Simulation summary

r²SCAN run on Zn in the Σ5 (001) twist grain boundary of FCC Cu, solute swapped for a Cu atom 1.1 Å from the plane of the boundary, one per 0.64 nm² of boundary area (remark: this method missed its lab check) finished: energy change on moving the solute from a substitutional site in bulk Cu to the segregation site = -0.07 eV